Compound; Symmetry; Case; Theory; Remark; Result
Cs₂CdTe₂; Ibam; -; r²SCAN+D3(BJ)-ATM; -; hole conductivity effective mass (directional harmonic mean) 1.457 m₀
zinc-blende SiGe; -; +1.2% (111) biaxial strain; r2SCAN meta-GGA; -; "strain energy 3.730 meV atom⁻¹; mean in-plane stress σ∥ (positive = tensile) 2.399 GPa"
KCaIrH6; F-43m; -; MACE-MPA-0 (machine-learned potential); without LO-TO splitting; highest optical phonon frequency at Γ 1994 cm^-1
InGaAl2P4; P-42m; +2.4% uniaxial strain along [001]; PET-OMAD-S (machine-learned potential); -; lowest zone-centre optic mode frequency (negative when imaginary) 68.38 cm^-1
GaGe2Bi; I-42d; -; DFT-LDA; doubtful: it includes the strain energy of another functional's geometry; formation enthalpy 0.1 eV atom⁻¹
NiPtPd8Bi2; C2/m; at 6 GPa; PET-MAD-S 1.6 (machine-learned potential); -; V/N 16 Å3/atom
AgCu₅; P4/mmm; -1.5% strain applied along the [110] axis; DFT-LDA; -; V/N 12 Å3/atom
aluminum diboride (AlB₂); P6/mmm; -0.5% strain applied along the [0001] axis; DFT-LDA; -; V/N 8 Å3/atom